DFT results

r2SCAN+rVV10 predicts that the band of the Si-Cl stretch of Cl bonded to Si (one mode per cell) at the reacting site after the step N-H* + SiMe3Cl → N-SiMe2Cl* + CH4 on β-Si3N4(0001) functionalized with NH2 at 6.0/nm² and NH at 6.0/nm² (lateral cell size 1.5 nm²) (remark: the product may have lower forms; less sure, as it couples to atoms that were held) has a contribution of the assigned motion to the band of 70 %.
r2SCAN+rVV10 gives the band of the skeletal bend at Si bonded to Cl, two O and Si (mixed with the symmetric Si-Cl stretch of Cl bonded to Si; one mode per cell) at the reacting site after the step O-Si(SiCl3)Cl2* + H2O → O-Si(SiCl3)Cl(OH)* + HCl (earlier: Si2Cl6 binds at O-H and loses Cl as HCl; SiCl3 = trichlorosilyl) on amorphous InGaZnO4 with 6.9 OH/nm² (lateral cell size 1.2 nm²) (remark: one small patch, and a learned potential made the glass; the product may have lower forms) a contribution of the assigned motion to the band of 37 %.
r2SCAN+rVV10 predicts that the band of the bend of OH bonded to Hf and O (mixed with the torsion of OH bonded to Si; bend of OH bonded to Hf and Si; the lower in wavenumber of 2 such; 2 modes per cell) at the reacting site after the step O-HfCl3* + H2O2 → O-HfCl2(OOH)* + HCl (earlier: HfCl4 binds at O-H and loses Cl as HCl) on OH-terminated α-cristobalite SiO2(101) with 4.9 single Si-OH groups per nm² (lateral cell size 1.6 nm²) (remark: the product may have lower forms; less sure, as it couples to atoms that were held) has a contribution of the assigned motion to the band of 46 %.
r2SCAN+rVV10 predicts that the band of the rock of CH3 bonded to C (mixed with the C-C stretch of CH3 bonded to C; the higher in wavenumber of 2 such; 2 modes per cell) at the reacting site after the step N-H* + Hf(NEtMe)4 → N-Hf(NEtMe)3* + HNEtMe on Si(100)-(2×1), with one NH2 and one H on each dimer, and every NH2 on the same side of the row (1.2 nm² cell) (remark: the product may have lower forms) has a contribution of the assigned motion to the band of 33 %.
r2SCAN+rVV10 gives the band of the Hf-O stretch of O bonded to Hf and Mo (mixed with the skeletal bend at Mo bonded to Cl, N and four O; the lower in wavenumber of 2 such; one mode per cell) at the reacting site after the step N-H* + MoO2Cl2 → N-MoO2Cl* + HCl on aminated monoclinic HfO2(001) with 3.8 bridging NH2 and 3.8 bridging OH per square nanometre (lateral cell size 1.1 nm²) (remark: the product may have lower forms; less sure, as it couples to atoms that were held) a contribution of the assigned motion to the band of 39 %.
r2SCAN+rVV10 gives the band of the bend of CH bonded to two C and Ru (mixed with the bend of CH bonded to two C and Ir; the 2nd highest in wavenumber of 6 such; one mode per cell) at the reacting site after the step RuCp2 → Ru(C5H5)* + C5H5* on bare Ir(111) (1.0 nm² cell) (remark: the product may have lower forms) a contribution of the assigned motion to the band of 63 %.
r2SCAN+rVV10 gives the band of the wag of CH2 bonded to two C (one mode per cell) at the reacting site after the step O-H* + Si(nPr)Cl3 → O-Si(nPr)Cl2* + HCl on hydroxylated α-Al2O3(0001) slab bearing 15.3 bridging OH per square nanometer of surface (lateral cell size 1.4 nm²) (remark: the product may have lower forms) a contribution of the assigned motion to the band of 62 %.
r2SCAN+rVV10 gives the band of the bend of CH bonded to two C and two W (mixed with the bend of CH bonded to two C and W; the highest in wavenumber of 5 such; 2 modes per cell) at the reacting site after the step RuCp2 → Ru(C5H5)* + C5H5* on pristine W(110) (lateral cell size 1.1 nm²) (remark: the product may have lower forms) a contribution of the assigned motion to the band of 55 %.
r2SCAN+rVV10 predicts that the band of the bend of CH bonded to two C and Ru (mixed with the bend of CH bonded to two C; the 2nd highest in wavenumber of 6 such; one mode per cell) at the reacting site before the step C5H5* + H* → CpH (earlier: CpH dissociates at a bond to H) on pristine Ru(0001) (lateral cell size 1.0 nm²) has a contribution of the assigned motion to the band of 70 %.
r2SCAN+rVV10 gives the band of the skeletal bend at CH bonded to two C and Co (mixed with the antisymmetric Co-C stretch of CH bonded to two C and Co; 2 modes per cell) at the reacting site after the step CoCp(CO)2 → Co(C5H5)(CO)* + CO* on pristine Rh(111) (lateral cell size 1.0 nm²) (remark: the product may have lower forms) a contribution of the assigned motion to the band of 73 %.
r2SCAN+rVV10 gives the band of the bend of OH bonded to Hf and two Zr (the higher in wavenumber of 2 such; one mode per cell) at the reacting site after the step O-HfCl3* + H2O → O-HfCl2(OH)* + HCl (earlier: HfCl4 binds at O-H and loses Cl as HCl) on hydroxylated (-111)-oriented monoclinic ZrO2 surface with 4.5 × 10¹⁴ bridging OH/cm² (lateral cell size 1.3 nm²) (remark: the product may have lower forms) a contribution of the assigned motion to the band of 74 %.
r2SCAN+rVV10 predicts that the band of the bend of CH bonded to two C and two Mo (mixed with the C-C stretch of CH bonded to two C and two Mo; the 5th highest in wavenumber of 7 such; 2 modes per cell) at the reacting site after the step RuCp2 → Ru(C5H5)* + C5H5* on pristine Mo(110) (lateral cell size 1.1 nm²) (remark: the product may have lower forms) has a contribution of the assigned motion to the band of 49 %.
r2SCAN+rVV10 predicts that the band of the skeletal bend at N bonded to two C and two Cu (mixed with the symmetric Cu-N stretch of N bonded to two C and two Cu; rock of CH3 bonded to N; one mode per cell) at the reacting site after the step SiMe3(NMe2) → SiMe3* + NMe2* on pristine Cu(110) (lateral cell size 1.1 nm²) (remark: the product may have lower forms) has a contribution of the assigned motion to the band of 40 %.
r2SCAN+rVV10 predicts that the band of the bend of OH bonded to Hf and In (mixed with the Hf-O stretch of OH bonded to Hf and In; the lower in wavenumber of 2 such; one mode per cell) at the reacting site after the step O-H* + HfCl4 → O-HfCl3* + HCl on hydroxylated bixbyite-phase In2O3(111) with 3.4 × 10¹⁴ bridging OH per cm² (lateral cell size 1.8 nm²) (remark: the product may have lower forms) has a contribution of the assigned motion to the band of 65 %.